Calculated properties

r2SCAN+rVV10 gives a top Zr atom (originally bonded to already come out onto the surface, 6.4 Å from its site, and has 6 F) carrying 4 I (the surface has 4 F fewer) on fluorine-terminated m-ZrO2(-111) with a F surface density of 18.0 nm⁻² (rebuilt surface, 1.33 nm² simulation cell) (remark: a state may be metastable; includes a rearrangement of the surface; the surface has many rebuilt forms, and lower ones may exist; the surface is metastable, as it has a lower form) a Zr Bader charge of 2.21 e, a total net charge on the ligands (Bader) of -1.94 e, a Δz of the Zr atom (positive outward) of 0.40 Å, a smallest bond length linking the zirconium atom to the surface of 2.17 Å and a number of surface bonds retained by the Zr atom of 2. r2SCAN+rVV10 predicts that a top Zr atom (originally bonded to 6 F) carrying 2 I (the surface has 2 F fewer) on β-ZrF4(100) surface (1.54 nm² surface cell) has a Zr Bader charge of 2.63 e, a total net charge on the ligands (Bader) of -0.97 e, a Δz of the Zr atom (positive outward) of 0.00 Å, a smallest bond length linking the zirconium atom to the surface of 2.08 Å and a number of surface bonds retained by the Zr atom of 5. r2SCAN+rVV10 predicts that a top Zr atom (originally bonded to 6 F) carrying 2 hfac (the surface has 2 F fewer) on amorphous-state ZrF4 (1.39 nm² surface cell) (remark: crowded by its periodic images; one site of one small amorphous model) has a Zr Bader charge of 2.89 e, a total net charge on the ligands (Bader) of -1.27 e, a Δz of the Zr atom (positive outward) of -0.04 Å, a smallest bond length linking the zirconium atom to the surface of 2.09 Å and a number of surface bonds retained by the Zr atom of 5.